DFT results

Compound; Case; Functional; Remark; Result
CH3CH2CH3* on Si-terminated t-WSi2(112); -; rev-vdW-DF2; this method missed its lab check; "E_ads (negative if bound) -0.32 eV; formation energy relative to CH4(g) and H2(g) 1.01 eV"
(benzene)(1,3-cyclohexadiene)ruthenium adsorbed on hydroxylated monoclinic HfO2(-111), with 2.3 terminal OH and 2.3 bridging OH per nm²; coverage 0.76 per nm², intact; r2SCAN+rVV10; not checked against measurements; adsorption energy E_ads (negative = exothermic) -0.95 eV
NH2 on non-crystalline SiO2 with 4.1 F per nm²; coverage 0.69 per nm², intact; r2SCAN+rVV10; "not checked against measurements; one small patch, and a learned potential made the glass; the surface is metastable, as it has a lower form"; adsorption energy E_ads (negative = exothermic) -0.43 eV
HNMe2 adsorbed on Si0.5Ge0.5(100), with OH on each dimer's Si and H on its Ge, on alternate sides of the row; coverage 0.82 per nm², intact; HSE06-D3//r2SCAN+rVV10; "not checked against measurements; one random arrangement of the alloy"; adsorption energy E_ads (negative = exothermic) -0.82 eV
N-precovered Ru(0001) (3.9 N per nm²) with adsorbed CO; 1.02 nm² cell; RPBE//rev-vdW-DF2; "the same calculation in rev-vdW-DF2 missed its lab check on clean surfaces; the search may have missed a lower arrangement of the layer"; "E_ads (negative if bound) -1.43 eV; coverage-induced change in adsorption energy from the clean surface (positive if weaker) 0.22 eV"
atomic H adsorbed on hydroxylated monoclinic ZrO2(001), with 7.5 bridging OH per nm²; coverage 0.93 per nm²; RPBE-D3//r2SCAN+rVV10; not checked against measurements; "adsorption energy E_ads (negative = exothermic) -0.82 eV; E(adsorbate/surface) − E(surface) − ½E(H2) 1.47 eV"
NH3 on the hydroxylated (0001) surface of hexagonal La2O3 carrying 10.0 OH groups per nm²; coverage 0.83 per nm², intact; ωB97M-V//r2SCAN+rVV10; "not checked against measurements; one of several forms of this termination; the surface is metastable, as it has a lower form; a bond of the surface opens"; adsorption energy E_ads (negative = exothermic) -0.64 eV
acetic acid adsorbed on fluorinated α-Al2O3(0001), with 15.3 bridging F per nm²; coverage 0.73 per nm², intact; RPA+rSE@PBEsol//r2SCAN+rVV10; not checked against measurements; adsorption energy E_ads (negative = exothermic) -0.26 eV
MoO2(acac)2 adsorbed on Mo(110) precovered with 11.4 Si per nm²; 1.75 nm² cell, acac: acetylacetonate; rev-vdW-DF2; this method missed its lab check on clean surfaces; E_ads (negative if bound) -3.14 eV
H-precovered Ir(211) (5.5 H per nm²) with adsorbed Ir(CH2CHCH2)(CO)3; 1.82 nm² cell; rev-vdW-DF2; "this method missed its lab check on clean surfaces; an adsorbed state may be short-lived; only a state on top of the layer, and a chemisorbed one may have been missed; it may split as it lands"; E_ads (negative if bound) -0.51 eV
SiH2(NEt2)2 adsorbed on a free monolayer of MoS2; coverage 0.72 per nm², intact; r2SCAN+rVV10; not checked against measurements; adsorption energy E_ads (negative = exothermic) -0.68 eV
HF adsorbed on OH/H2O-terminated AlN(0001), 3 OH and 1 H2O per 4 top Al atoms; coverage 1.00 per nm², intact; ωB97M-V//r2SCAN+rVV10; "not checked against measurements; the slab has an unscreened polarization field; the surface is metastable, as it has a lower form; at best metastable, as a reacted form is lower in r2SCAN+rVV10"; adsorption energy E_ads (negative = exothermic) -0.78 eV
CO on a Si(100)-(2×1) slab whose dimer atoms each carry one H; coverage 0.85 per nm², intact; RPA+rSE@PBEsol//r2SCAN+rVV10; "not checked against measurements; at best metastable, as a reacted form is lower in r2SCAN+rVV10"; adsorption energy E_ads (negative = exothermic) -0.13 eV
Hf(OtBu)4 adsorbed on β-Si3N4(0001) with 6.0 NH2 and 6.0 NH per nm²; coverage 0.67 per nm², intact; HSE06-D3//r2SCAN+rVV10; not checked against measurements; adsorption energy E_ads (negative = exothermic) -1.01 eV
AsH3 adsorbed on 4H-SiC(0001), with one H on each top Si atom; coverage 1.02 per nm², intact; RPBE-D3//r2SCAN+rVV10; not checked against measurements; adsorption energy E_ads (negative = exothermic) -0.16 eV
CO* on Si-terminated t-MoSi2(112); -; r2SCAN+rVV10//rev-vdW-DF2; the same calculation in rev-vdW-DF2 missed its lab check; "E_ads (negative if bound) -0.72 eV; formation energy referenced to gas-phase CH4, H2O and H2 2.36 eV"
cyclo-CH2CH2CH2CH2CH2CH2CHCH adsorbed on Rh(111); -; rev-vdW-DF2; this method missed its lab check; "E_ads (negative if bound) -1.69 eV; formation energy relative to CH4(g) and H2(g) 5.17 eV"
CH2CHCCH on (010)-oriented NiSi with a mixed Ni/Si terminating layer (crystal axes chosen so that b < a < c); -; RPBE//rev-vdW-DF2; the same calculation in rev-vdW-DF2 missed its lab check; "E_ads (negative if bound) -2.28 eV; formation energy relative to CH4(g) and H2(g) 4.84 eV"
HexSH adsorbed on bare W(110); coverage 0.88 per nm², intact; vdW-DF2; "the same calculation in r2SCAN+rVV10 missed its lab check; at best metastable, as a reacted form is lower in r2SCAN+rVV10"; adsorption energy E_ads (negative = exothermic) -1.25 eV
SiI2 adsorbed on Si-terminated C54-TiSi2(111) precovered with 17.6 Si per nm²; 1.36 nm² cell; r2SCAN+rVV10//rev-vdW-DF2; "the same calculation in rev-vdW-DF2 missed its lab check on clean surfaces; the surface itself rearranges; the layer rearranges into a lower form than its reference; the layer has a lower arrangement that the search missed; the search may have missed a lower arrangement of the layer"; E_ads (negative if bound) -3.32 eV
ZrCl4* on β-Ga2O3(010) fluorinated with 2.9 on-top and 8.7 bridging F per nm²; coverage 0.73 per nm², intact; rev-vdW-DF2//r2SCAN+rVV10; "not checked against measurements; the surface is metastable, as it has a lower form; a bond of the surface opens"; adsorption energy E_ads (negative = exothermic) -1.68 eV
HCl adsorbed on bare Cu(111); coverage 1.14 per nm², intact; r2SCAN+rVV10; this method missed its lab check; adsorption energy E_ads (negative = exothermic) -0.25 eV
SiH3CH2CHCH2 adsorbed on Si-terminated CoSi2(111); -; RPBE//rev-vdW-DF2; the same calculation in rev-vdW-DF2 missed its lab check; "E_ads (negative if bound) 0.24 eV; formation energy referenced to gas-phase CH4, SiH4 and H2 3.61 eV"
atomic Br adsorbed on bare NiAl(110); coverage 1.08 per nm²; vdW-DF2; the same calculation in r2SCAN+rVV10 missed its lab check; "adsorption energy E_ads (negative = exothermic) -2.52 eV; E(adsorbate/surface) − E(surface) − ½E(Br2) -1.47 eV"